Computed values

| formula | symmetry | functional | computed band gap including spin-orbit coupling [eV] |
|---|---|---|---|
| Ta$_{4}$C$_{2}$SbP | #187 | DFT (r2SCAN) | 0.00 |
| La10Bi3Sb3 | P-62m | r2SCAN+rVV10 | 0.00 |
| Pd$_{8}$NbTa$_{2}$ | #12 | DFT (r2SCAN) | 0.00 |
| Au$_{3}$ScY$_{2}$ | #123 | DFT (r2SCAN) | 0.00 |
| PdBa$_{4}$SI$_{2}$ | #10 | r2SCAN+rVV10 | 0.00 |
| Ni2Sn2Sb | P21/m | DFT (r2SCAN) | 0.00 |
| Ti2PtSi2 | P4/mbm | DFT (r2SCAN) | 0.00 |
| Sn$_{4}$IrMg | #140 | DFT (r2SCAN) | 0.00 |